Computed values

At the rev-vdW-DF2 level, Al1 Cd1 In1 Se1 Te3 in P1 (remark: doubtful: it includes the strain energy of another functional's geometry) shows an E_f of -0.45 eV/atom.
According to GGA-PBEsol, Cs2HfCl4Br2 in C2/m (+2% biaxial strain in the (100) plane) has a strain energy of 1.385 meV atom⁻¹ and a mean in-plane stress (negative in compression) of 0.306 GPa.
At the SevenNet-l3i5 (machine-learned potential) level, lithium tetrafluoroaurate (LiAuF4) in I4/mcm (remark: without LO-TO splitting) shows an ω_max(Γ) of 534 cm^-1.
According to GGA-PBEsol, Ca6 Ga1 In1 O2 in Fm-3m has a cell volume per atom of 21.8 Å³ per atom.
At the PET-OMat-S (machine-learned potential) level, Cd3 Hg2 S4 Se1 in R3m ((0001) in-plane biaxial strain of +3%, no out-of-plane cell relaxation) shows a lowest Γ-point phonon frequency excluding acoustic modes (imaginary reported as negative) of 23.13 cm^-1.
According to PET-MAD-S 1.6 (machine-learned potential), Ag2 Ca3 Cu1 in P4/mmm has a lowest Γ-point phonon frequency excluding acoustic modes (imaginary reported as negative) of 61.25 cm^-1.
At the r2SCAN+rVV10 level, Pb5 Se4 Te1 in R3m shows a m_h* (harmonic average over directions) of 0.536 mₑ.
At the GGA-PBEsol level, Al1 Hf1 Ir1 Ru1 in F-43m (+2% axial strain along [111] at fixed cross-section) shows a strain energy of 6.650 meV atom⁻¹ and a uniaxial tensile stress (negative in compression) of 7.180 GPa.
According to LDA, Au2 Cu3 In1 in P-62m has an E_f of 0.00 eV/atom.
According to rVV10, S8 Sn3 Zr1 in R-3m has a theoretical energy gap of 0.19 eV.
At the MS-PBEl level, In1 Ti2 in Cmcm (under biaxial strain of -2.25% in the (001) plane) shows a cell volume per atom of 17.8 Å³ per atom.
According to HSE, As1 F4 K1 in C2 (under biaxial strain of +0.75% in the (001) plane) has a theoretical minimum direct band gap of 6.442 eV.
At the PET-MAD-S 1.6 (machine-learned potential) level, As2 Cd1 Rb2 Sr1 in P-4m2 shows a cell volume per atom of 33.8 Å³ per atom.
At the GGA-PBEsol level, Al1 F5 K1 Rb1 in Pmmm (+3% [010]/[100] shear strain) shows a strain energy of 0.532 meV atom⁻¹ and a σ_shear of 0.336 GPa.
According to r²SCAN, BaSr4 in R-3m has a ρλ product along [001] of 31.12 10⁻¹⁶ Ω m².
According to r²SCAN, Sr2Ru4Si2AsP in Amm2 (-1% uniaxial strain along [010]) has an a-axis lattice constant of 5.919 angstrom, a unit-cell parameter b of 5.852 angstrom, a unit-cell parameter c of 10.57 angstrom, a calculated density of 6.727 g cm⁻³, a mean nearest-neighbour (NN) spacing of 2.517 angstrom and a shortest P–X distance (X in the first shell) of 2.304 angstrom.